Ga₇P₄Sb₃ [#8], Cm order with 57% unlike pairs
functional: PBE
energy measured from that of the Cm ordering with an unlike-pair fraction of 52%: -6.985 meV per atom